Calculated properties

Formula  System  Theory  Remark  Result
gas-phase ligand-exchange reaction AlF<sub>3</sub> + BBr<sub>3</sub> → AlBrF<sub>2</sub> + BBr<sub>2</sub>F  -  transition-state theory with Eckart tunneling on ωB97M-V//ωB97X-D3(BJ)  not checked against measurements; in ωB97M-V at 300 °C it's limited by collisions, so only an upper bound; overstated, as the saddle lies below the reactants  common logarithm of the high-pressure limiting rate coefficient in cm³ molecule⁻¹ s⁻¹ at 100 °C -9.6; common logarithm of the high-pressure limiting rate coefficient in cm³ molecule⁻¹ s⁻¹ at 200 °C -9.5; common logarithm of the high-pressure limiting rate coefficient in cm³ molecule⁻¹ s⁻¹ at 300 °C -9.5; common logarithm of the high-pressure limiting rate coefficient in cm³ molecule⁻¹ s⁻¹ at 400 °C -9.5
gas-phase protolysis NbH3Cp2 + HCl → NbH2Cp2Cl + H2  -  transition-state theory with Eckart tunneling on PBE0-D3(BJ)//ωB97X-D3(BJ)  the same calculation in ωB97M-V missed its lab check on rates  common logarithm of the high-pressure limiting rate coefficient in cm³ molecule⁻¹ s⁻¹ at 100 °C -22.0; common logarithm of the high-pressure limiting rate coefficient in cm³ molecule⁻¹ s⁻¹ at 200 °C -20.0; common logarithm of the high-pressure limiting rate coefficient in cm³ molecule⁻¹ s⁻¹ at 300 °C -18.6; common logarithm of the high-pressure limiting rate coefficient in cm³ molecule⁻¹ s⁻¹ at 400 °C -17.6
gas-phase silylation reaction GaF<sub>3</sub> + SiHCl<sub>3</sub> → Ga(SiCl<sub>3</sub>)F<sub>2</sub> + HF  -  transition-state theory with Eckart tunneling on ωB97M-V//ωB97X-D3(BJ)  not checked against measurements  common logarithm of the high-pressure limiting rate coefficient in cm³ molecule⁻¹ s⁻¹ at 100 °C -32.4; common logarithm of the high-pressure limiting rate coefficient in cm³ molecule⁻¹ s⁻¹ at 200 °C -28.6; common logarithm of the high-pressure limiting rate coefficient in cm³ molecule⁻¹ s⁻¹ at 300 °C -26.1; common logarithm of the high-pressure limiting rate coefficient in cm³ molecule⁻¹ s⁻¹ at 400 °C -24.3
gas-phase reaction Ti(NH<sub>2</sub>)<sub>2</sub>Cl<sub>2</sub> + NH<sub>3</sub> → Ti(NH<sub>2</sub>)<sub>3</sub>Cl + HCl  -  transition-state theory with Eckart tunneling on PBE0-D3(BJ)//ωB97X-D3(BJ)  the same calculation in ωB97M-V missed its lab check on rates  common logarithm of the high-pressure limiting rate coefficient in cm³ molecule⁻¹ s⁻¹ at 100 °C -21.4; common logarithm of the high-pressure limiting rate coefficient in cm³ molecule⁻¹ s⁻¹ at 200 °C -19.4; common logarithm of the high-pressure limiting rate coefficient in cm³ molecule⁻¹ s⁻¹ at 300 °C -18.3; common logarithm of the high-pressure limiting rate coefficient in cm³ molecule⁻¹ s⁻¹ at 400 °C -17.5
ligand exchange between Hf(CH<sub>3</sub>O)<sub>4</sub> and SiH<sub>3</sub>N(CH<sub>3</sub>)<sub>2</sub> to give Hf(N(CH<sub>3</sub>)<sub>2</sub>)(CH<sub>3</sub>O)<sub>3</sub> and SiH<sub>3</sub>OCH<sub>3</sub> in the gas phase  -  transition-state theory with Eckart tunneling on r2SCAN-D4//ωB97X-D3(BJ)  not checked against measurements; part of the path wasn't followed, so the barrier may be higher  common logarithm of the high-pressure limiting rate coefficient in cm³ molecule⁻¹ s⁻¹ at 100 °C -18.6; common logarithm of the high-pressure limiting rate coefficient in cm³ molecule⁻¹ s⁻¹ at 200 °C -17.9; common logarithm of the high-pressure limiting rate coefficient in cm³ molecule⁻¹ s⁻¹ at 300 °C -17.3; common logarithm of the high-pressure limiting rate coefficient in cm³ molecule⁻¹ s⁻¹ at 400 °C -16.9
gas-phase reaction WO<sub>2</sub>ClF + HF → WO<sub>2</sub>F<sub>2</sub> + HCl  -  transition-state theory with Eckart tunneling on ωB97M-V//ωB97X-D3(BJ)  this method missed its lab check on rates  common logarithm of the high-pressure limiting rate coefficient in cm³ molecule⁻¹ s⁻¹ at 100 °C -18.0; common logarithm of the high-pressure limiting rate coefficient in cm³ molecule⁻¹ s⁻¹ at 200 °C -17.1; common logarithm of the high-pressure limiting rate coefficient in cm³ molecule⁻¹ s⁻¹ at 300 °C -16.5; common logarithm of the high-pressure limiting rate coefficient in cm³ molecule⁻¹ s⁻¹ at 400 °C -16.0
the gas-phase ligand exchange SiH(N(CH3)2)3 + Al(CH3)3 → SiH(CH3)(N(CH3)2)2 + Al(N(CH3)2)(CH3)2  -  transition-state theory with Eckart tunneling on ωB97M-V//ωB97X-D3(BJ)  not checked against measurements; a lower saddle may exist  common logarithm of the high-pressure limiting rate coefficient in cm³ molecule⁻¹ s⁻¹ at 100 °C -21.5; common logarithm of the high-pressure limiting rate coefficient in cm³ molecule⁻¹ s⁻¹ at 200 °C -20.4; common logarithm of the high-pressure limiting rate coefficient in cm³ molecule⁻¹ s⁻¹ at 300 °C -19.7; common logarithm of the high-pressure limiting rate coefficient in cm³ molecule⁻¹ s⁻¹ at 400 °C -19.1
the gas-phase silylation GeH4 + Si2Cl6 → GeH3SiCl3 + SiHCl3  -  transition-state theory with Eckart tunneling on r2SCAN-D4//ωB97X-D3(BJ)  not checked against measurements  common logarithm of the high-pressure limiting rate coefficient in cm³ molecule⁻¹ s⁻¹ at 100 °C -50.8; common logarithm of the high-pressure limiting rate coefficient in cm³ molecule⁻¹ s⁻¹ at 200 °C -42.8; common logarithm of the high-pressure limiting rate coefficient in cm³ molecule⁻¹ s⁻¹ at 300 °C -37.6; common logarithm of the high-pressure limiting rate coefficient in cm³ molecule⁻¹ s⁻¹ at 400 °C -33.9
gas-phase reaction BF(CH<sub>3</sub>)<sub>2</sub> + HF → BF<sub>2</sub>CH<sub>3</sub> + CH<sub>4</sub>  -  transition-state theory with Eckart tunneling on CCSD(T)//ωB97X-D3(BJ)  the same calculation in ωB97M-V missed its lab check on rates  common logarithm of the high-pressure limiting rate coefficient in cm³ molecule⁻¹ s⁻¹ at 100 °C -27.1; common logarithm of the high-pressure limiting rate coefficient in cm³ molecule⁻¹ s⁻¹ at 200 °C -24.2; common logarithm of the high-pressure limiting rate coefficient in cm³ molecule⁻¹ s⁻¹ at 300 °C -22.2; common logarithm of the high-pressure limiting rate coefficient in cm³ molecule⁻¹ s⁻¹ at 400 °C -20.8
the gas-phase protolysis Ir(EtCp)(CO)2 + HCl → IrCl(CO)2 + EtCpH  EtCpH: 1-ethylcyclopentadiene  transition-state theory with Eckart tunneling on r2SCAN-D4//ωB97X-D3(BJ)  the same calculation in ωB97M-V missed its lab check on rates; a lower saddle may exist  common logarithm of the high-pressure limiting rate coefficient in cm³ molecule⁻¹ s⁻¹ at 100 °C -27.4; common logarithm of the high-pressure limiting rate coefficient in cm³ molecule⁻¹ s⁻¹ at 200 °C -24.5; common logarithm of the high-pressure limiting rate coefficient in cm³ molecule⁻¹ s⁻¹ at 300 °C -22.6; common logarithm of the high-pressure limiting rate coefficient in cm³ molecule⁻¹ s⁻¹ at 400 °C -21.2
the gas-phase protolysis GeH3NH2 + NH3 → GeH2(NH2)2 + H2  -  transition-state theory with Eckart tunneling on PW6B95-D3(BJ)//ωB97X-D3(BJ)  the same calculation in ωB97M-V missed its lab check on rates  common logarithm of the high-pressure limiting rate coefficient in cm³ molecule⁻¹ s⁻¹ at 100 °C -38.5; common logarithm of the high-pressure limiting rate coefficient in cm³ molecule⁻¹ s⁻¹ at 200 °C -33.3; common logarithm of the high-pressure limiting rate coefficient in cm³ molecule⁻¹ s⁻¹ at 300 °C -29.9; common logarithm of the high-pressure limiting rate coefficient in cm³ molecule⁻¹ s⁻¹ at 400 °C -27.4
gas-phase oxidative addition Pt(CH<sub>3</sub>)<sub>2</sub>(cod) + GeH<sub>4</sub> → PtH(GeH<sub>3</sub>)(CH<sub>3</sub>)<sub>2</sub>(cod)  cod: 1,5-cyclooctadiene  transition-state theory with Eckart tunneling on r2SCAN-D4//ωB97X-D3(BJ)  the same calculation in ωB97M-V missed its lab check on rates; may be far slower at low pressure  common logarithm of the high-pressure limiting rate coefficient in cm³ molecule⁻¹ s⁻¹ at 100 °C -23.3; common logarithm of the high-pressure limiting rate coefficient in cm³ molecule⁻¹ s⁻¹ at 200 °C -21.4; common logarithm of the high-pressure limiting rate coefficient in cm³ molecule⁻¹ s⁻¹ at 300 °C -20.2; common logarithm of the high-pressure limiting rate coefficient in cm³ molecule⁻¹ s⁻¹ at 400 °C -19.3
gas-phase oxygen atom transfer (OAT) reaction of IrCl(CO)<sub>2</sub> with N<sub>2</sub>O forming IrOCl(CO)<sub>2</sub> and N<sub>2</sub>  -  transition-state theory with Eckart tunneling on r2SCAN-D4//ωB97X-D3(BJ)  the same calculation in ωB97M-V missed its lab check on rates; part of the path wasn't followed, so the barrier may be higher; needs a change of spin, so may be far slower; strong spin-orbit coupling is left out; a far lower saddle may exist  log10 of the high-pressure rate constant k<sub>∞</sub> (cm³ molecule⁻¹ s⁻¹) on the singlet potential energy surface at T = 100 °C -24.8; log10 of the high-pressure rate constant k<sub>∞</sub> (cm³ molecule⁻¹ s⁻¹) on the singlet potential energy surface at T = 200 °C -22.3; log10 of the high-pressure rate constant k<sub>∞</sub> (cm³ molecule⁻¹ s⁻¹) on the singlet potential energy surface at T = 300 °C -20.6; log10 of the high-pressure rate constant k<sub>∞</sub> (cm³ molecule⁻¹ s⁻¹) on the singlet potential energy surface at T = 400 °C -19.4
gas-phase protolysis Pt(CH3)CpI2 + HI → PtCpI3 + CH4  -  transition-state theory with Eckart tunneling on r2SCAN-D4//ωB97X-D3(BJ)  the same calculation in ωB97M-V missed its lab check on rates  common logarithm of the high-pressure limiting rate coefficient in cm³ molecule⁻¹ s⁻¹ at 100 °C -31.4; common logarithm of the high-pressure limiting rate coefficient in cm³ molecule⁻¹ s⁻¹ at 200 °C -27.7; common logarithm of the high-pressure limiting rate coefficient in cm³ molecule⁻¹ s⁻¹ at 300 °C -25.2; common logarithm of the high-pressure limiting rate coefficient in cm³ molecule⁻¹ s⁻¹ at 400 °C -23.5
gas-phase protolysis NbCp(CO)4 + HI → NbI(CO)4 + CpH  -  transition-state theory with Eckart tunneling on PBE0-D3(BJ)//ωB97X-D3(BJ)  the same calculation in ωB97M-V missed its lab check on rates  common logarithm of the high-pressure limiting rate coefficient in cm³ molecule⁻¹ s⁻¹ at 100 °C -29.9; common logarithm of the high-pressure limiting rate coefficient in cm³ molecule⁻¹ s⁻¹ at 200 °C -26.6; common logarithm of the high-pressure limiting rate coefficient in cm³ molecule⁻¹ s⁻¹ at 300 °C -24.4; common logarithm of the high-pressure limiting rate coefficient in cm³ molecule⁻¹ s⁻¹ at 400 °C -22.8
gas-phase ligand exchange via proton transfer NbBr₅ + (CH₃)₂NNH₂ → Nb(CH₃N(CH₃)NH)Br₄ + HBr  -  transition-state theory with Eckart tunneling on PW6B95-D3(BJ)//ωB97X-D3(BJ)  the same calculation in ωB97M-V missed its lab check on rates; overstated, as the saddle lies below the reactants  common logarithm of the high-pressure limiting rate coefficient in cm³ molecule⁻¹ s⁻¹ at 100 °C -14.1; common logarithm of the high-pressure limiting rate coefficient in cm³ molecule⁻¹ s⁻¹ at 200 °C -14.4; common logarithm of the high-pressure limiting rate coefficient in cm³ molecule⁻¹ s⁻¹ at 300 °C -14.6; common logarithm of the high-pressure limiting rate coefficient in cm³ molecule⁻¹ s⁻¹ at 400 °C -14.7
gas-phase ligand exchange Mo((CH3)3CN)2(N(CH3)2)2 + SiH2Cl2 → MoH((CH3)3CN)2(N(CH3)2) + SiHCl2N(CH3)2  -  transition-state theory with Eckart tunneling on ωB97M-V//ωB97X-D3(BJ)  not checked against measurements; overstated, as the saddle lies below the reactants  common logarithm of the high-pressure limiting rate coefficient in cm³ molecule⁻¹ s⁻¹ at 100 °C -17.5; common logarithm of the high-pressure limiting rate coefficient in cm³ molecule⁻¹ s⁻¹ at 200 °C -17.5; common logarithm of the high-pressure limiting rate coefficient in cm³ molecule⁻¹ s⁻¹ at 300 °C -17.4; common logarithm of the high-pressure limiting rate coefficient in cm³ molecule⁻¹ s⁻¹ at 400 °C -17.4
gas-phase reaction Hf(CH3O)3Cp + SiH(OSiH3)3 → HfH(CH3O)3 + Si(OSiH3)3(cyclo[CHCHCHCHCH])  second reactant: a molecular model of a hydride; surface modeled: silica  transition-state theory with Eckart tunneling on r2SCAN-D4//ωB97X-D3(BJ)  not checked against measurements; another of the model's groups binds in the highest saddle, which may lie too low  common logarithm of the high-pressure limiting rate coefficient in cm³ molecule⁻¹ s⁻¹ at 100 °C -31.1; common logarithm of the high-pressure limiting rate coefficient in cm³ molecule⁻¹ s⁻¹ at 200 °C -28.2; common logarithm of the high-pressure limiting rate coefficient in cm³ molecule⁻¹ s⁻¹ at 300 °C -26.2; common logarithm of the high-pressure limiting rate coefficient in cm³ molecule⁻¹ s⁻¹ at 400 °C -24.8
gas-phase OA reaction Ir(hfac)(CO)<sub>2</sub> + NH<sub>3</sub> ⟶ IrH(hfac)(NH<sub>2</sub>)(CO)<sub>2</sub>  hfac: hexafluoroacetylacetonate  transition-state theory with Eckart tunneling on r2SCAN-D4//ωB97X-D3(BJ)  the same calculation in ωB97M-V missed its lab check on rates; may be far slower at low pressure  common logarithm of the high-pressure limiting rate coefficient in cm³ molecule⁻¹ s⁻¹ at 100 °C -29.9; common logarithm of the high-pressure limiting rate coefficient in cm³ molecule⁻¹ s⁻¹ at 200 °C -26.4; common logarithm of the high-pressure limiting rate coefficient in cm³ molecule⁻¹ s⁻¹ at 300 °C -24.0; common logarithm of the high-pressure limiting rate coefficient in cm³ molecule⁻¹ s⁻¹ at 400 °C -22.3
the gas-phase ligand exchange WH2Cl3 + SiH4 → WH3Cl2 + SiH3Cl  -  transition-state theory with Eckart tunneling on ωB97M-V//ωB97X-D3(BJ)  not checked against measurements; a structure keeps a stray imaginary mode; strong spin-orbit coupling is left out  common logarithm of the high-pressure limiting rate coefficient in cm³ molecule⁻¹ s⁻¹ at 100 °C -22.4; common logarithm of the high-pressure limiting rate coefficient in cm³ molecule⁻¹ s⁻¹ at 200 °C -20.7; common logarithm of the high-pressure limiting rate coefficient in cm³ molecule⁻¹ s⁻¹ at 300 °C -19.5; common logarithm of the high-pressure limiting rate coefficient in cm³ molecule⁻¹ s⁻¹ at 400 °C -18.6
gas-phase reaction Si(CH<sub>3</sub>)<sub>3</sub>(OH) + H<sub>2</sub>O → Si(CH<sub>3</sub>)<sub>2</sub>(OH)<sub>2</sub> + CH<sub>4</sub>  -  transition-state theory with Eckart tunneling on ωB97M-V//ωB97X-D3(BJ)  this method missed its lab check on rates  common logarithm of the high-pressure limiting rate coefficient in cm³ molecule⁻¹ s⁻¹ at 100 °C -39.0; common logarithm of the high-pressure limiting rate coefficient in cm³ molecule⁻¹ s⁻¹ at 200 °C -34.0; common logarithm of the high-pressure limiting rate coefficient in cm³ molecule⁻¹ s⁻¹ at 300 °C -30.6; common logarithm of the high-pressure limiting rate coefficient in cm³ molecule⁻¹ s⁻¹ at 400 °C -28.2
gas-phase protolysis Sc(MeCp)3 + CH3OH → Sc(CH3O)(MeCp)2 + MeCpH  MeCpH: 1-methylcyclopentadiene  transition-state theory with Eckart tunneling on ωB97M-V//ωB97X-D3(BJ)  this method missed its lab check on rates; overstated, as the saddle lies below the reactants  common logarithm of the high-pressure limiting rate coefficient in cm³ molecule⁻¹ s⁻¹ at 100 °C -11.3; common logarithm of the high-pressure limiting rate coefficient in cm³ molecule⁻¹ s⁻¹ at 200 °C -12.0; common logarithm of the high-pressure limiting rate coefficient in cm³ molecule⁻¹ s⁻¹ at 300 °C -12.4; common logarithm of the high-pressure limiting rate coefficient in cm³ molecule⁻¹ s⁻¹ at 400 °C -12.7
the gas-phase abstraction Al(N(CH3)2)3 + H → Al(CH3NCH2)(N(CH3)2)2 + H2  -  transition-state theory with Eckart tunneling on PW6B95-D3(BJ)//ωB97X-D3(BJ)  -  common logarithm of the high-pressure limiting rate coefficient in cm³ molecule⁻¹ s⁻¹ at 100 °C -10.6; common logarithm of the high-pressure limiting rate coefficient in cm³ molecule⁻¹ s⁻¹ at 200 °C -10.4; common logarithm of the high-pressure limiting rate coefficient in cm³ molecule⁻¹ s⁻¹ at 300 °C -10.3; common logarithm of the high-pressure limiting rate coefficient in cm³ molecule⁻¹ s⁻¹ at 400 °C -10.2
the gas-phase abstraction B(CH3)3 + O → B(CH2)(CH3)2 + OH  -  transition-state theory with Eckart tunneling on PBE0-D3(BJ)//ωB97X-D3(BJ)  -  common logarithm of the high-pressure limiting rate coefficient in cm³ molecule⁻¹ s⁻¹ at 100 °C -11.4; common logarithm of the high-pressure limiting rate coefficient in cm³ molecule⁻¹ s⁻¹ at 200 °C -11.4; common logarithm of the high-pressure limiting rate coefficient in cm³ molecule⁻¹ s⁻¹ at 300 °C -11.4; common logarithm of the high-pressure limiting rate coefficient in cm³ molecule⁻¹ s⁻¹ at 400 °C -11.3
bimolecular oxidative-addition reaction between IrCl(CO)<sub>2</sub>(g) and CH<sub>3</sub>OH(g) producing IrH(CH<sub>3</sub>O)Cl(CO)<sub>2</sub>(g)  -  transition-state theory with Eckart tunneling on PBE0-D3(BJ)//ωB97X-D3(BJ)  the same calculation in ωB97M-V missed its lab check on rates; may be far slower at low pressure; the pair may be trapped as a complex  common logarithm of the high-pressure limiting rate coefficient in cm³ molecule⁻¹ s⁻¹ at 100 °C -19.7; common logarithm of the high-pressure limiting rate coefficient in cm³ molecule⁻¹ s⁻¹ at 200 °C -18.7; common logarithm of the high-pressure limiting rate coefficient in cm³ molecule⁻¹ s⁻¹ at 300 °C -17.9; common logarithm of the high-pressure limiting rate coefficient in cm³ molecule⁻¹ s⁻¹ at 400 °C -17.4
the gas-phase addition Mo((CH3)3CN)2Cl2 + H2 → MoH((CH3)3CNH)((CH3)3CN)Cl2  -  transition-state theory with Eckart tunneling on PBE0-D3(BJ)//ωB97X-D3(BJ)  not checked against measurements; may be far slower at low pressure  common logarithm of the high-pressure limiting rate coefficient in cm³ molecule⁻¹ s⁻¹ at 100 °C -30.4; common logarithm of the high-pressure limiting rate coefficient in cm³ molecule⁻¹ s⁻¹ at 200 °C -26.7; common logarithm of the high-pressure limiting rate coefficient in cm³ molecule⁻¹ s⁻¹ at 300 °C -24.2; common logarithm of the high-pressure limiting rate coefficient in cm³ molecule⁻¹ s⁻¹ at 400 °C -22.4
the gas-phase ligand exchange SnCl4 + GeH4 → SnHCl3 + GeH3Cl  -  transition-state theory with Eckart tunneling on r2SCAN-D4//ωB97X-D3(BJ)  not checked against measurements  common logarithm of the high-pressure limiting rate coefficient in cm³ molecule⁻¹ s⁻¹ at 100 °C -31.2; common logarithm of the high-pressure limiting rate coefficient in cm³ molecule⁻¹ s⁻¹ at 200 °C -27.3; common logarithm of the high-pressure limiting rate coefficient in cm³ molecule⁻¹ s⁻¹ at 300 °C -24.7; common logarithm of the high-pressure limiting rate coefficient in cm³ molecule⁻¹ s⁻¹ at 400 °C -22.8
gas-phase protolysis TaH3Cp2 + CH3SH → TaH3(CH3S)Cp + CpH  -  transition-state theory with Eckart tunneling on ωB97M-V//ωB97X-D3(BJ)  this method missed its lab check on rates; part of the path wasn't followed, so the barrier may be higher  common logarithm of the high-pressure limiting rate coefficient in cm³ molecule⁻¹ s⁻¹ at 100 °C -39.2; common logarithm of the high-pressure limiting rate coefficient in cm³ molecule⁻¹ s⁻¹ at 200 °C -33.9; common logarithm of the high-pressure limiting rate coefficient in cm³ molecule⁻¹ s⁻¹ at 300 °C -30.4; common logarithm of the high-pressure limiting rate coefficient in cm³ molecule⁻¹ s⁻¹ at 400 °C -28.0
the gas-phase abstraction ScBr3 + GeH3 → ScBr2 + GeH3Br  -  transition-state theory with Eckart tunneling on CCSD(T)//ωB97X-D3(BJ)  not checked against measurements; in ωB97M-V at 300 °C it's limited by the products' separation, so only an upper bound; a lower saddle may exist; overstated, as the saddle lies below the reactants; its basis overbinds saddles with such heavy atoms, so the barrier is probably too low  common logarithm of the high-pressure limiting rate coefficient in cm³ molecule⁻¹ s⁻¹ at 100 °C -23.1; common logarithm of the high-pressure limiting rate coefficient in cm³ molecule⁻¹ s⁻¹ at 200 °C -20.2; common logarithm of the high-pressure limiting rate coefficient in cm³ molecule⁻¹ s⁻¹ at 300 °C -18.3; common logarithm of the high-pressure limiting rate coefficient in cm³ molecule⁻¹ s⁻¹ at 400 °C -17.0
gas-phase silylation Ni(acac)2 + SiH<sub>2</sub>Cl<sub>2</sub> → Ni(SiHCl<sub>2</sub>)(acac) + Hacac, with Hacac as the enol form of acetylacetone  Hacac: acetylacetone (enol), acac: acetylacetonate  transition-state theory with Eckart tunneling on r2SCAN-D4//ωB97X-D3(BJ)  not checked against measurements; a ground state's spin is unsure; needs a change of spin, so may be far slower  log10 of the triplet-channel high-pressure limiting rate coefficient in cm³ molecule⁻¹ s⁻¹ at 100 °C -28.9; log10 of the triplet-channel high-pressure limiting rate coefficient in cm³ molecule⁻¹ s⁻¹ at 200 °C -26.1; log10 of the triplet-channel high-pressure limiting rate coefficient in cm³ molecule⁻¹ s⁻¹ at 300 °C -24.2; log10 of the triplet-channel high-pressure limiting rate coefficient in cm³ molecule⁻¹ s⁻¹ at 400 °C -22.8
gas-phase ligand-exchange reaction ReF<sub>6</sub> + Al(C<sub>2</sub>H<sub>5</sub>)<sub>3</sub> → Re(C<sub>2</sub>H<sub>5</sub>)F<sub>5</sub> + Al(C<sub>2</sub>H<sub>5</sub>)<sub>2</sub>F  -  transition-state theory with Eckart tunneling on PW6B95-D3(BJ)//ωB97X-D3(BJ)  not checked against measurements; strong spin-orbit coupling is left out  common logarithm of the high-pressure limiting rate coefficient in cm³ molecule⁻¹ s⁻¹ at 100 °C -15.8; common logarithm of the high-pressure limiting rate coefficient in cm³ molecule⁻¹ s⁻¹ at 200 °C -15.8; common logarithm of the high-pressure limiting rate coefficient in cm³ molecule⁻¹ s⁻¹ at 300 °C -15.8; common logarithm of the high-pressure limiting rate coefficient in cm³ molecule⁻¹ s⁻¹ at 400 °C -15.7
the gas-phase ligand exchange B(CH2CH3)2(CH3) + Zn(C2H5)2 → B(CH2CH3)3 + Zn(C2H5)(CH3)  -  transition-state theory with Eckart tunneling on ωB97M-V//ωB97X-D3(BJ)  not checked against measurements  common logarithm of the high-pressure limiting rate coefficient in cm³ molecule⁻¹ s⁻¹ at 100 °C -19.4; common logarithm of the high-pressure limiting rate coefficient in cm³ molecule⁻¹ s⁻¹ at 200 °C -18.8; common logarithm of the high-pressure limiting rate coefficient in cm³ molecule⁻¹ s⁻¹ at 300 °C -18.4; common logarithm of the high-pressure limiting rate coefficient in cm³ molecule⁻¹ s⁻¹ at 400 °C -18.1